First-principles data

compound & space group & system & functional & remark & γ$_{surf}$ [J/m²] \\
\hline
Nb$_3$O$_6$Sc & P6$_3$22 & (0001) face & r²SCAN & may be polar & 2.28 \\
GeO$_4$Sn & Cmmm & (010) face & r²SCAN & - & 1.35 \\
Bi$_2$Pb$_3$Te$_6$ & C2/m & (11$\bar{1}$) face & r²SCAN & - & 0.20 \\
Ge3W4Te8I6 & P312 & (0001) surface & r²SCAN+rVV10 & - & 0.12 \\